Simulation summary

baddeleyite-type HfO2, tungsten–silicon complex (W_Hf–Si_Hf), spin state with total moment 1 μB for defect charge -1 and 2 μB for defect charge -2, metastable form of the defect at charge -1 | DD-r2SCAN (remark: may be a broken-symmetry spin state; a lower electronic state was found; the host also self-traps holes; such values missed their lab check) | vertical emission energy for radiative hole capture at charge state -2: 3.83 eV